Computed values

r2SCAN+rVV10 predicts that NH2 on amorphous Al2O3 (7.2 F per nm²) (coverage 0.90 per nm², intact) (remark: not checked against measurements; one small patch, and a learned potential made the glass; the surface is metastable, as it has a lower form) has an adsorption energy (negative if bound) of -1.50 eV.
HSE06 on r2SCAN geometries gives a Ga atom (bonded to 4 O; 2.41 Å from the defect) at interstitial H (charge -1; as a hydroxyl; nearest metals Ga at 2.4 Å, Ga at 2.6 Å, Ga at 2.7 Å, Ga at 2.8 Å and Ga at 2.9 Å) in Ga2O3 with an amorphous structure (remark: such values missed their lab check; a learned potential made the glass; metals trap two of the electrons, and in HSE06 such forms are almost never as stable as charge +1; includes a lasting rearrangement of the glass) a nuclear quadrupole coupling constant C_Q of ⁷¹Ga of 20.3 MHz.
ωB97X-D3(BJ) gives gaseous AuCl2 (name: gold dichloride) a harmonic wave number ν̃ of vibration 1 of 4 in order of increasing energy of 51 cm-1, a harmonic wave number ν̃ of vibration 2 of 4 in order of increasing energy of 52 cm-1, a harmonic wave number ν̃ of vibration 3 of 4 in order of increasing energy of 388 cm-1 and a harmonic wave number ν̃ of vibration 4 of 4 in order of increasing energy of 426 cm-1.
HSE06 predicts that interstitial vanadium in diamond cubic silicon (charge +2, spin 3/2, about Td symmetry, nucleus: Si with 4 Si at 2.35 to 2.36 Å, 5.96 Å from the atom with the most spin, mean of 12 alike) has a Voronoi spin population of the atom of 0.002 electrons and a Np↑ − Np↓ in the atom's PAW sphere of 0.001 electrons.